Task: estimate the HSE06 result for a neutral F_i center in Mn2RaO3 (space group C2/m, No. 12) (36 atoms per supercell).
Answer: maximum host-atom displacement 0.536 Å